DFT results

formula; case; theory; remark; result
H–B pair (neutral atoms, isolated); lowest electronic state found, relative to the separate atoms; scalar-relativistic ωB97M-V; not checked against measurements; "interaction energy (0.05 Å apart) 1125.5 eV; interaction energy (0.07 Å apart) 733.1 eV; interaction energy (0.1 Å apart) 452.6 eV; interaction energy (0.125 Å apart) 329.9 eV; interaction energy (0.15 Å apart) 252.6 eV; interaction energy (0.2 Å apart) 162.3 eV"
Ba–Hg pair (neutral atoms, isolated); lowest electronic state found, relative to the separate atoms; scalar-relativistic PBE0; not checked against measurements; "interaction energy (2.6 Å apart) 1.352 eV; interaction energy (2.8 Å apart) 0.762 eV; interaction energy (3 Å apart) 0.464 eV; interaction energy (3.25 Å apart) 0.136 eV; interaction energy (3.5 Å apart) -0.016 eV"
Se–Hg pair (neutral atoms, isolated); lowest electronic state found, relative to the separate atoms; scalar-relativistic PBE0; not checked against measurements; interaction energy (2.4 Å apart) -0.292 eV
an isolated pair of neutral Zn and Rh atoms; lowest electronic state found, relative to the separate atoms; scalar-relativistic MP2; "not checked against measurements; less sure, as one determinant describes the pair poorly"; interaction energy (1.2 Å apart) 54.53 eV
Ar–K pair (neutral atoms, isolated); lowest electronic state found, relative to the separate atoms; scalar-relativistic CCSD(T); not checked against measurements; "interaction energy (1 Å apart) 96.65 eV; interaction energy (1.1 Å apart) 67.98 eV; interaction energy (1.2 Å apart) 50.16 eV; interaction energy (1.3 Å apart) 38.24 eV; interaction energy (1.4 Å apart) 28.11 eV; interaction energy (1.5 Å apart) 20.74 eV"
Ni–Sn pair (neutral atoms, isolated); lowest electronic state found, relative to the separate atoms; scalar-relativistic LDA; not checked against measurements; interaction energy (2.2 Å apart) -4.070 eV
V–Cs pair (neutral atoms, isolated); lowest electronic state found, relative to the separate atoms; scalar-relativistic r2SCAN; not checked against measurements; "interaction energy (0.7 Å apart) 645.7 eV; interaction energy (0.8 Å apart) 407.5 eV; interaction energy (0.9 Å apart) 267.9 eV"
an isolated pair of neutral Ar and Tl atoms; lowest electronic state found, relative to the separate atoms; scalar-relativistic LDA; not checked against measurements; "interaction energy (0.7 Å apart) 688.1 eV; interaction energy (0.8 Å apart) 416.1 eV; interaction energy (0.9 Å apart) 260.7 eV"
P–Te pair (neutral atoms, isolated); lowest electronic state found, relative to the separate atoms; scalar-relativistic PBE0; not checked against measurements; "interaction energy (0.6 Å apart) 856.9 eV; interaction energy (0.7 Å apart) 517.7 eV; interaction energy (0.8 Å apart) 317.4 eV; interaction energy (0.9 Å apart) 202.2 eV; interaction energy (1 Å apart) 133.7 eV; interaction energy (1.1 Å apart) 90.40 eV"
Cl–Ar pair (neutral atoms, isolated); lowest electronic state found, relative to the separate atoms; scalar-relativistic Hartree-Fock; not checked against measurements; "interaction energy (1.6 Å apart) 11.05 eV; interaction energy (1.8 Å apart) 5.894 eV; interaction energy (2 Å apart) 3.138 eV; interaction energy (2.2 Å apart) 1.667 eV; interaction energy (2.4 Å apart) 0.878 eV; interaction energy (2.6 Å apart) 0.457 eV"
B–W pair (neutral atoms, isolated); lowest electronic state found, relative to the separate atoms; scalar-relativistic Hartree-Fock; not checked against measurements; "interaction energy (0.15 Å apart) 10802.4 eV; interaction energy (0.2 Å apart) 5943.6 eV; interaction energy (0.25 Å apart) 3613.3 eV; interaction energy (0.3 Å apart) 2359.0 eV; interaction energy (0.35 Å apart) 1603.1 eV; interaction energy (0.4 Å apart) 1116.4 eV"
Cr–Ga pair (neutral atoms, isolated); lowest electronic state found, relative to the separate atoms; scalar-relativistic MP2; not checked against measurements; "interaction energy (0.25 Å apart) 7996.1 eV; interaction energy (0.3 Å apart) 5183.5 eV; interaction energy (0.35 Å apart) 3554.7 eV; interaction energy (0.4 Å apart) 2505.4 eV; interaction energy (0.45 Å apart) 1728.9 eV; interaction energy (0.5 Å apart) 1218.1 eV"
an isolated pair of neutral Mn and Cd atoms; lowest electronic state found, relative to the separate atoms; scalar-relativistic Hartree-Fock; not checked against measurements; "interaction energy (0.3 Å apart) 7760.7 eV; interaction energy (0.35 Å apart) 5221.9 eV; interaction energy (0.4 Å apart) 3642.1 eV; interaction energy (0.45 Å apart) 2625.0 eV; interaction energy (0.5 Å apart) 1942.2 eV; interaction energy (0.6 Å apart) 1047.6 eV"
Sr–Te pair (neutral atoms, isolated); lowest electronic state found, relative to the separate atoms; scalar-relativistic CCSD(T); not checked against measurements; interaction energy (2.6 Å apart) -2.079 eV
Ar–Ge pair (neutral atoms, isolated); lowest electronic state found, relative to the separate atoms; scalar-relativistic MP2; not checked against measurements; "interaction energy (2.6 Å apart) 0.123 eV; interaction energy (2.8 Å apart) 0.009 eV"
an isolated pair of neutral Ti and I atoms; lowest electronic state found, relative to the separate atoms; scalar-relativistic r2SCAN; "not checked against measurements; r2SCAN's free Ti atom has a configuration that isn't the lowest in CCSD(T)"; "interaction energy (1.6 Å apart) 15.91 eV; interaction energy (1.8 Å apart) 5.388 eV; interaction energy (2 Å apart) 0.191 eV; interaction energy (2.2 Å apart) -2.273 eV; interaction energy (2.4 Å apart) -3.285 eV"
Kr–Ru pair (neutral atoms, isolated); lowest electronic state found, relative to the separate atoms; scalar-relativistic r2SCAN; not checked against measurements; "interaction energy (0.3 Å apart) 9728.8 eV; interaction energy (0.4 Å apart) 4607.5 eV; interaction energy (0.45 Å apart) 3298.3 eV; interaction energy (0.5 Å apart) 2349.3 eV; interaction energy (0.6 Å apart) 1285.7 eV; interaction energy (0.7 Å apart) 766.8 eV"
an isolated pair of neutral Zr and Xe atoms; lowest electronic state found, relative to the separate atoms; scalar-relativistic LDA; not checked against measurements; "interaction energy (0.8 Å apart) 626.4 eV; interaction energy (0.9 Å apart) 402.6 eV; interaction energy (1 Å apart) 269.8 eV; interaction energy (1.1 Å apart) 184.4 eV; interaction energy (1.2 Å apart) 127.0 eV; interaction energy (1.3 Å apart) 88.95 eV"
Sc–Sr pair (neutral atoms, isolated); lowest electronic state found, relative to the separate atoms; scalar-relativistic CCSD(T); "not checked against measurements; less sure, as one determinant describes the pair poorly"; "interaction energy (2 Å apart) 4.720 eV; interaction energy (2.2 Å apart) 2.968 eV; interaction energy (2.4 Å apart) 2.100 eV; interaction energy (2.8 Å apart) 0.714 eV"
Cu–Cd pair (neutral atoms, isolated); lowest electronic state found, relative to the separate atoms; scalar-relativistic Hartree-Fock; not checked against measurements; "interaction energy (0.7 Å apart) 632.6 eV; interaction energy (0.8 Å apart) 385.4 eV; interaction energy (0.9 Å apart) 243.6 eV; interaction energy (1 Å apart) 156.6 eV; interaction energy (1.1 Å apart) 102.2 eV; interaction energy (1.2 Å apart) 66.24 eV"
C–Ru pair (neutral atoms, isolated); lowest electronic state found, relative to the separate atoms; scalar-relativistic ωB97M-V; not checked against measurements; "interaction energy (1 Å apart) 24.73 eV; interaction energy (1.1 Å apart) 10.17 eV; interaction energy (1.2 Å apart) 1.903 eV; interaction energy (1.3 Å apart) -2.701 eV; interaction energy (1.4 Å apart) -5.083 eV"
Zn–I pair (neutral atoms, isolated); lowest electronic state found, relative to the separate atoms; scalar-relativistic LDA; not checked against measurements; "interaction energy (1.3 Å apart) 42.83 eV; interaction energy (1.4 Å apart) 27.52 eV; interaction energy (1.5 Å apart) 17.41 eV; interaction energy (1.6 Å apart) 10.66 eV; interaction energy (1.8 Å apart) 3.129 eV; interaction energy (2 Å apart) -0.141 eV"
Ge–Se pair (neutral atoms, isolated); lowest electronic state found, relative to the separate atoms; scalar-relativistic Hartree-Fock; not checked against measurements; "interaction energy (0.6 Å apart) 976.7 eV; interaction energy (0.7 Å apart) 558.2 eV; interaction energy (0.8 Å apart) 316.2 eV; interaction energy (0.9 Å apart) 188.5 eV; interaction energy (1 Å apart) 117.4 eV; interaction energy (1.1 Å apart) 75.08 eV"
F–Ne pair (neutral atoms, isolated); lowest electronic state found, relative to the separate atoms; scalar-relativistic PBE0; not checked against measurements; "interaction energy (0.3 Å apart) 959.9 eV; interaction energy (0.35 Å apart) 663.0 eV; interaction energy (0.4 Å apart) 466.5 eV; interaction energy (0.45 Å apart) 332.1 eV; interaction energy (0.5 Å apart) 239.2 eV; interaction energy (0.6 Å apart) 129.0 eV"